DFT results

1. orthorhombic MgHf2O5 (space group #63), +0.75% [001] uniaxial strain: DFT-PBEsol average electron effective mass 0.47 m_0
2. Sn2SO3 (space group R-3m): DFT-PBEsol average electron effective mass 0.29 m_0
3. orthorhombic GeS (space group #62), (100) biaxial strain, ε∥ = +3.6%, ε⊥ = 0: rev-vdW-DF2 average electron effective mass 0.31 m_0
4. orthorhombic HfZr3Se8 (space group #38): DFT (r2SCAN) average electron effective mass 0.61 m_0
5. monoclinic LuScTa2Se8 (space group #8), biaxial ε∥ = -1.5%, (010) plane: DFT-PBE average electron effective mass 0.44 m_0
6. trigonal W4SeTe7 (space group #156): rev-vdW-DF2 (remark: doubtful) average electron effective mass 0.52 m_0
7. monoclinic GeSi3O8 (space group #5), (001) biaxial strain, ε∥ = +2%, ε⊥ = 0: RPBE average electron effective mass 1.01 m_0
8. rhombohedral GaBP2 (space group #160): DFT-PBE average electron effective mass 0.32 m_0
9. monoclinic SnSi5Ge6 (space group #8), -0.5% [010] uniaxial strain: rev-vdW-DF2 (remark: doubtful) average electron effective mass 0.27 m_0
10. GeSi2O6 (space group C222), +1% uniaxial strain along [100]: DFT-PBE average electron effective mass 0.54 m_0
11. orthorhombic Hf3N2O3 (space group #63), under 6 GPa pressure: rSCAN (remark: doubtful: the result may have an error that comes from the set-up or the analysis) average electron effective mass 1.23 m_0
12. trigonal SiC (space group #156), biaxial ε∥ = +3%, (10-10) plane: GFN1-xTB (tight binding) average electron effective mass 0.64 m_0; vs lab value: unstrained SiC (alpha, wurtzite, P63mc): electron mass = 0.6 m_e (300 K)
13. tetragonal KSbF6 (space group #132), under 5 GPa pressure: revTPSS average electron effective mass 0.90 m_0
14. rhombohedral SnGeO3 (space group #155): r²SCAN+rVV10 average electron effective mass 0.25 m_0
15. tetragonal Ba2ZrPbO6 (space group #87): DFT-PBEsol average electron effective mass 0.37 m_0
16. rhombohedral Hf5SiN8 (space group #166): DFT-PBE average electron effective mass 0.33 m_0
17. trigonal GaAlAs2 (space group #156): PBE+D4 average electron effective mass 0.05 m_0
18. SnGeSe4, 2D form, ε_biax = +2.4% in plane: DFT-PBE (remark: doubtful) average electron effective mass 0.34 m_0
19. trigonal LaBiGa2O6 (space group #164): DFT-PBE average electron effective mass 0.53 m_0
20. tetragonal KO4Br (space group #88): DFT-PBEsol average electron effective mass 0.84 m_0
21. hexagonal B4N3As (space group #187): PBE+D3(BJ) average electron effective mass 0.08 m_0
22. monoclinic InGaS3 (space group #12): DFT-PBE (remark: doubtful: the gap is so narrow that the bands may be inverted) average electron effective mass 0.09 m_0
23. SiBr4 (space group P21/c), at 0.5 GPa: r²SCAN+D3(BJ) average electron effective mass 0.71 m_0
24. orthorhombic Ba2TiSnO6 (space group #25), under 12 GPa pressure: DFT-PBE average electron effective mass 1.07 m_0
25. triclinic YScIn2N4 (space group #2): DFT-PBE average electron effective mass 0.13 m_0
26. rhombohedral InGa3O6 (space group #146), biaxial ε∥ = +3%, (0001) plane: DFT-PBE average electron effective mass 0.19 m_0
27. β-NaS (space group #194), (11-20) biaxial strain, ε∥ = +3%, ε⊥ = 0: PBE+D3 average electron effective mass 0.46 m_0
28. tetragonal HgBr (space group #139), -1.6% [100] uniaxial strain: rev-vdW-DF2 average electron effective mass 0.32 m_0
29. monoclinic KNaPt4Se3S3 (space group #8), biaxial ε∥ = +0.8%, (001) plane: DFT-PBE (remark: doubtful) average electron effective mass 0.41 m_0
30. trigonal HgSe (space group #154): PW91 average electron effective mass 0.68 m_0; vs lab value: HgSe (F-43m): electron mass = 0.03 m_e (density-of-states)
31. Ca4IBr7 (space group Cm): DFT-PBEsol average electron effective mass 0.73 m_0
32. rhombohedral GeBiSbTe4 (space group #166), +2% [1-100] uniaxial strain: DFT (LDA) (remark: doubtful: the gap is so narrow that the bands may be inverted) average electron effective mass 0.12 m_0